Q: What does r2SCAN with the coupling to phonons give for Ti3Nb2C3N2 (R3m)?
A: The Sommerfeld constant from r2SCAN with any spin-orbit coupling correction included is 3.54 mJ/(mol K²).